DFT results

| formula | space group | system | theory | result |
|---|---|---|---|---|
| CoNiPt | P3112 | - | phonons alone in PBEsol, with the spins held in order, at 300 K | phonon-limited electrical resistivity at 300 K 3.63 μΩ-cm; electron mean free path due to electron-phonon scattering at 300 K 48.2 nm |
| Ta2GaC MAX phase | - | spin-orbit: if heavy | the Boltzmann equation for a metal (on r2SCAN's electron-phonon coupling, with PBEsol's spin-orbit correction) | phonon-limited electrical resistivity at 300 K 22.03 μΩ-cm; phonon-limited resistivity at 300 K along the most conductive direction (r2SCAN, with any spin-orbit correction) 16.35 μΩ-cm; ρ_max/ρ_min over directions (r2SCAN, SOC-corrected where applicable) 4.41; r2SCAN electron mean free path at 300 K, including any spin-orbit correction 6.7 nm; Drude relaxation time at 300 K (r2SCAN, with any spin-orbit correction) 9.4 fs; ρ(300 K) for 8 nm × 8 nm wire (r2SCAN, SOC-corrected where applicable) 25.6 μΩ-cm |
| Fe2Pd | I4/mmm | - | phonons alone in PBEsol, with the spins held in order, at 300 K | phonon-limited electrical resistivity at 300 K 4.28 μΩ-cm; electron mean free path due to electron-phonon scattering at 300 K 42.5 nm |
| As2 Se1 Th2 Y1 | No. 71 | spin-orbit: if heavy | the Boltzmann equation for a metal (on r2SCAN's electron-phonon coupling, with PBEsol's spin-orbit correction) | phonon-limited electrical resistivity at 300 K 24.01 μΩ-cm; phonon-limited resistivity at 300 K along the most conductive direction (r2SCAN, with any spin-orbit correction) 19.82 μΩ-cm; ρ_max/ρ_min over directions (r2SCAN, SOC-corrected where applicable) 1.49; r2SCAN electron mean free path at 300 K, including any spin-orbit correction 6.2 nm; Drude relaxation time at 300 K (r2SCAN, with any spin-orbit correction) 8.8 fs; ρ(300 K) for 8 nm × 8 nm wire (r2SCAN, SOC-corrected where applicable) 29.4 μΩ-cm |